Calculated properties

| Formula | Symmetry | Case | Theory | Theoretical smallest direct gap [eV] |
|---|---|---|---|---|
| Pb3MgTeSSe2 | C2/m, #12 | - | HSE06 | 1.154 |
| GeClF3 | Cmc21, #36 | under an applied pressure of 4 GPa | r2SCAN-L | 4.721 |